Calculated properties

* Ba₅O₂P₂ [Ima2, no. 46]: r²SCAN+rVV10 elastic modulus c11 64.7 GPa, elastic modulus c12 38.1 GPa, elastic modulus c13 32.0 GPa, elastic modulus c22 65.3 GPa, elastic modulus c23 34.2 GPa, elastic modulus c33 63.5 GPa
* Ca2AgIrO6 [P1]: DFT (r2SCAN) elastic modulus c11 174 GPa, elastic modulus c12 82.8 GPa, elastic modulus c13 103 GPa, elastic modulus c22 127 GPa, elastic modulus c23 77.4 GPa, elastic modulus c33 136 GPa
* AuSnY₂ [P2₁/m, no. 11]: DFT (r2SCAN) elastic modulus c46 -3.3 GPa
* La₂NiO₄ [I4/mmm, no. 139]: r²SCAN+U elastic modulus c11 293 GPa, elastic modulus c12 62.9 GPa, elastic modulus c13 110 GPa, elastic modulus c33 289 GPa, elastic modulus c44 74.3 GPa, elastic modulus c66 56.5 GPa
* Mg₂S₂SeZn [Cmc2₁, no. 36]: DFT (r2SCAN) elastic modulus c44 21.2 GPa, elastic modulus c55 19.6 GPa, elastic modulus c66 21.8 GPa
* CuGe₃Y₃ [C2/m, no. 12]: DFT (r2SCAN) elastic modulus c44 76.6 GPa, elastic modulus c55 48.4 GPa, elastic modulus c66 60.8 GPa, elastic modulus c15 -7.7 GPa, elastic modulus c25 7.5 GPa, elastic modulus c35 0.2 GPa
* Na₂O₃Zn₂ [P4₃2₁2, no. 96]: DFT (r2SCAN) elastic modulus c11 130 GPa, elastic modulus c12 64.2 GPa, elastic modulus c13 69.0 GPa, elastic modulus c33 119 GPa, elastic modulus c44 38.3 GPa, elastic modulus c66 30.3 GPa
* Ca2Rh4SnSb3 [P-4m2]: DFT (r2SCAN) elastic modulus c11 140 GPa, elastic modulus c12 78.5 GPa, elastic modulus c13 100 GPa, elastic modulus c33 169 GPa, elastic modulus c44 34.3 GPa, elastic modulus c66 30.8 GPa
* C₂₀H₂₂Mo₂N₂O₈ [P1̄, no. 2]: r²SCAN+rVV10 elastic modulus c45 3.3 GPa, elastic modulus c46 -8.9 GPa, elastic modulus c56 -3.6 GPa
* Cu₂GaSr [R3̄m, no. 166]: DFT (r2SCAN) elastic modulus c11 149 GPa, elastic modulus c12 52.4 GPa, elastic modulus c13 16.8 GPa, elastic modulus c33 97.7 GPa, elastic modulus c44 12.0 GPa, elastic modulus c14 0.1 GPa
* CuNi₄Y [P6̄m2, no. 187]: DFT (r2SCAN) elastic modulus c11 243 GPa, elastic modulus c12 110 GPa, elastic modulus c13 102 GPa, elastic modulus c33 300 GPa, elastic modulus c44 72.1 GPa
* C₂GaMn₂Ti [P6₃/mmc, no. 194]: DFT (r2SCAN) elastic modulus c11 315 GPa, elastic modulus c12 69.1 GPa, elastic modulus c13 99.9 GPa, elastic modulus c33 328 GPa, elastic modulus c44 115 GPa
* γ-brass Ir₂Zn₁₁: DFT (r2SCAN) elastic modulus c11 214 GPa, elastic modulus c12 77.9 GPa, elastic modulus c44 45.3 GPa
* CaGe₄O₉ [C2, no. 5]: DFT (r2SCAN) elastic modulus c46 -16.0 GPa
* C28H32O4S2 [P-1]: r²SCAN+rVV10 elastic modulus c11 15.2 GPa, elastic modulus c12 9.7 GPa, elastic modulus c13 9.5 GPa, elastic modulus c22 28.2 GPa, elastic modulus c23 8.4 GPa, elastic modulus c33 16.1 GPa
* Ag₃Ca₄Pd [P4/mmm, no. 123]: DFT (r2SCAN) elastic modulus c11 69.2 GPa, elastic modulus c12 30.8 GPa, elastic modulus c13 34.4 GPa, elastic modulus c33 60.8 GPa, elastic modulus c44 21.8 GPa, elastic modulus c66 20.8 GPa
* BaIn₄Pd₆ [P6̄m2, no. 187]: DFT (r2SCAN) elastic modulus c11 130 GPa, elastic modulus c12 95.8 GPa, elastic modulus c13 81.9 GPa, elastic modulus c33 130 GPa, elastic modulus c44 23.7 GPa
* HfCoAs [Pnma]: DFT (r2SCAN) elastic modulus c44 102 GPa, elastic modulus c55 111 GPa, elastic modulus c66 123 GPa
* Ba₃O₉W₂ [R3̄c, no. 167]: DFT (r2SCAN) elastic modulus c11 158 GPa, elastic modulus c12 64.6 GPa, elastic modulus c13 33.1 GPa, elastic modulus c33 127 GPa, elastic modulus c44 9.1 GPa, elastic modulus c14 -2.9 GPa
* Fe₂Ni [Pnma, no. 62]: DFT (r2SCAN) elastic modulus c44 109 GPa, elastic modulus c55 45.5 GPa, elastic modulus c66 92.7 GPa
* Mg5Zn [Cm]: DFT (r2SCAN) elastic modulus c44 25.2 GPa, elastic modulus c55 19.4 GPa, elastic modulus c66 28.3 GPa, elastic modulus c15 -5.9 GPa, elastic modulus c25 5.3 GPa, elastic modulus c35 3.0 GPa
* half-Heusler GeHfPt [F4̄3m, no. 216]: DFT (r2SCAN) elastic modulus c11 228 GPa, elastic modulus c12 132 GPa, elastic modulus c44 85.6 GPa
* AsC₂Sc₄ [Cmcm, no. 63]: DFT (r2SCAN) elastic modulus c44 76.2 GPa, elastic modulus c55 92.8 GPa, elastic modulus c66 96.6 GPa
* Li2In2Te3Se [C2]: r²SCAN+rVV10 elastic modulus c44 16.1 GPa, elastic modulus c55 11.4 GPa, elastic modulus c66 17.9 GPa, elastic modulus c15 -5.5 GPa, elastic modulus c25 1.8 GPa, elastic modulus c35 6.3 GPa